CH₃(a) → CH₂(a) + H(a) on the Mo(110) facet by rev-vdW-DF2 => C-H bond length in the transition state (breaking bond) 1.59 Å, transition-state imaginary-mode wavenumber with immobile slab atoms, sign dropped 1093 cm^-1, Q_ads^TS (Bader, net) -0.79 e, zero-point energy correction to the forward activation energy -0.15 eV
CH₃CH₂NHCH₃(a) → CH₃CHNHCH₃(a) + H(a) on the Rh(111) facet by rev-vdW-DF2 => C-H bond length in the transition state (breaking bond) 1.48 Å, transition-state imaginary-mode wavenumber with immobile slab atoms, sign dropped 871 cm^-1, Q_ads^TS (Bader, net) 0.14 e, zero-point energy correction to the forward activation energy -0.16 eV
elementary step cyclo[C(CH₂CH₃)CH₂CH₂CH₂CHCH]* → cyclo[C(CH₂CH₃)CH₂CH₂CHCHCH]* + H* on the Ru(101̄1) surface by rev-vdW-DF2 => C-H bond length in the transition state (breaking bond) 1.42 Å, transition-state imaginary-mode wavenumber with immobile slab atoms, sign dropped 605 cm^-1, Q_ads^TS (Bader, net) -0.31 e, zero-point energy correction to the forward activation energy -0.12 eV
CH₃CH₂C(O)CHCCHCH(a) → CH₃CH₂C(O)CHCCHC(a) + H(a) on the Ir(211) facet by rev-vdW-DF2 => C-H bond length in the transition state (breaking bond) 1.47 Å, transition-state imaginary-mode wavenumber with immobile slab atoms, sign dropped 796 cm^-1, Q_ads^TS (Bader, net) -0.82 e, zero-point energy correction to the forward activation energy -0.21 eV